Computed values

Calculations on pseudobrookite-type Al2TiO5 with r2SCAN yield a lattice thermal conductivity along the most conductive direction at 300 K (BTE, r2SCAN) of 13.27 W/(m·K).